With PBEsol, we obtain for BaNbBiO6 in P312, trigonal a hole mass (harmonic mean over directions) of 2.138 m_e, a shear modulus (Hill average) of 29.87 GPa, a Young's modulus (Hill average) of 79.60 GPa, an elastic constant C11 of 168.7 GPa and an elastic constant C12 of 98.83 GPa. Calculations on B$_{4}$NP$_{2}$As in Pmm2 with WC yield a calculated band gap of 0.31 eV. With SevenNet-l3i5 (machine-learned potential), we obtain for K$_2$RbH$_2$F in I4/mmm a volume of 23.4 Å³/atom. Calculations on Ga$_{2}$Al$_{3}$As$_{5}$ in Cm ([100] axis strained uniaxially by -2.4%) with SevenNet-0 (machine-learned potential) yield an energy relative to the unstrained cell of 4.000 meV/atom and a uniaxial stress, positive in tension of -2.242 GPa. With PBEsol+D3, we obtain for MgCd$_{3}$O$_{4}$ in P$\bar{4}$3m a calculated band gap of 0.45 eV. With PET-OMAD-S (machine-learned potential), we obtain for Ca4PbTe5 in I4/mmm a shear modulus (Hill average) of 23.98 GPa, a Young's modulus (Hill average) of 60.10 GPa, an elastic constant C11 of 71.48 GPa, an elastic constant C12 of 37.99 GPa, an elastic constant C13 of 12.31 GPa and an elastic constant C33 of 97.04 GPa. With PET-MAD-S 1.6 (machine-learned potential), we obtain for CsKGaInCl$_{6}$ in R3 a volume of 29.9 Å³/atom. Calculations on CuNi4AlP in P4/mmm with PBEsol yield a phonon-limited resistivity at 300 K of 9.7 μΩ cm. With r2SCAN, we obtain for Ta$_{2}$GeB in P6$_{3}$/mmc a volume of 14.7 Å³/atom. With PBEsol, we obtain for CsRbGeCl$_{4}$ in I4mm a volume of 31.8 Å³/atom. With GAM, we obtain for CuAuSn in F-43m a density of states within about 0.2 eV of the Fermi level of 0.402 states/eV per atom, a mean Fermi velocity of 10.22 10⁵ m/s, a Drude plasma energy (mean over directions) of 7.091 eV and a resistivity times mean free path, ρλ (mean over directions) of 10.20 10⁻¹⁶ Ω m². Calculations on Mg$_{6}$HfO$_{8}$ in Fm$\bar{3}$m with MACE-MPA-0 (machine-learned potential) (remark: without LO-TO splitting) yield a top optical phonon of 663 cm-1. With rSCAN, we obtain for Ru$_{3}$Rh in Pm$\bar{3}$m a calculated band gap of 0.00 eV. Calculations on NbRhSi in F-43m with PBEsol (remark: doubtful) yield a mean electronic relative permittivity of 23.02 and a long-wavelength refractive index (mean over directions) of 4.798. With PBEsol, we obtain for double perovskite Cs$_{2}$NaInBr$_{6}$ (remark: without LO-TO splitting) a top optical phonon of 182 cm-1. Calculations on Mo$_{2}$SSe$_{2}$Te in P3m1 (using the Sn$_{2}$SSe$_{2}$Te cell parameters) with rVV10 yield a density of states within about 0.2 eV of the Fermi level of 0.624 states/eV per atom, a spin polarisation near the Fermi level of 89.64 % and a largest spin moment on one atom of 1.801 μB.